With PBE0-D3(BJ)//ωB97X-D3(BJ), we obtain for the gas-phase dissociation Si(SiMe3)F3 → SiF3 + SiMe3 (remark: not checked against measurements) an energy required to break the bond at T = 0 K of 3.63 eV.

With r2SCAN+rVV10//PBE0-D3(BJ), we obtain for the gas-phase reaction Al(N(CH3)2)2(CH3O) → AlH(N(CH3)2)(CH3O) + CH3NCH2 (remark: the same calculation in ωB97M-V missed its lab check on main-group barriers; the saddle lies below the separated products) an activation enthalpy at 298 K (one step) of 159.4 kJ mol⁻¹.

With HSE06, we obtain for Mg on the Hf site (Mg_Hf) in ordered Hf0.5Zr0.5O2 (Pc) (polar orthorhombic phase, Hf and Zr in alternate (001) planes, charge -1, spin 1/2, about C1 symmetry, nucleus: Zr with 7 O at 2.01 to 2.28 Å, 2.28 Å from the atom with the most spin) (remark: the isotropic part is numerically unsure by about 3 MHz; the isotropic part lacks core polarization) a ⁹¹Zr principal hyperfine coupling constant of smallest magnitude of 8.52 MHz, a zirconium-91 principal hyperfine coupling (intermediate in magnitude) of 8.70 MHz and an A(⁹¹Zr) principal value (largest in magnitude) of 9.27 MHz.

Calculations on a Hf atom (in Cl3Hf; bonded to 3 Cl, and to 3 O of the surface) of the adsorbed product of the step O-H* + HfCl4 → O-HfCl3* + HCl on hydroxylated m-HfO2(-111) with terminal and bridging OH coverages of 2.3 and 2.3 nm⁻² (coverage 0.76 per nm²) with r2SCAN ΔSCF on r2SCAN+rVV10 geometries (remark: its lab check passed, but had no case like this; the product may have lower forms; less sure for a transition metal in a compound) yield a Hf 4f7/2 binding energy shift relative to the substrate peak of 0.65 eV, an initial-state Hf 4f7/2 chemical shift referenced to the substrate signal of 0.53 eV and a final-state term of ΔEB(Hf 4f7/2) relative to the substrate peak of 0.12 eV.